Simulation summary

At the DFT (PBEsol) level, Co7Nb2 in C2/m ((100) biaxial strain, ε = +1.6%) shows a density of states within about 0.2 eV of the Fermi level of 1.410 states/eV per atom, a spin polarisation near the Fermi level of -50.55 %, a largest spin moment on one atom of 1.021 μB, an energy relative to the unstrained cell of 1.932 meV/atom and a mean in-plane stress, positive in tension of 1.063 GPa.
At the optB88-vdW level, La2Au4Zn2AlGa in C222 (+3.6% shear strain between [100] and [010]) (remark: doubtful: the k-mesh, or the interpolation on it, may be too coarse) shows a density of states within about 0.2 eV of the Fermi level of 0.662 states/eV per atom.